DFT results

formula & space group & system & theory & Curie temperature T_C in the mean-field approximation (force theorem) [K] \\
\hline
FeInRh2 & Fm-3m & transition: Curie & PBE force theorem, mean field & 601 \\